r²SCAN run on monticellite (calcium magnesium orthosilicate), neutral Si vacancy (V_Si) finished: change in net spin moment caused by a single vacancy = 0.00 μB
r2SCAN+U, scaled to measurement run on calcium tellurite [P2_1, #4] finished: r²SCAN+U emission energy Eem of Mn²⁺ = 1.72 eV
r²SCAN run on calcium metagermanate [C2/c, #15] finished: EST (hole) = 0.899 eV, position of the hole polaron level relative to the valence band edge = 2.26 eV
the study of a defect (r2SCAN, against HSE06's band edges) run on ZrO2 [Pca21], interstitial Cu finished: formation energy of the defect with the Fermi level at mid-gap, under growth conditions that favour it = 3.08 eV, Cu_i formation energy (EF at midgap, elemental Cu reference) = 3.08 eV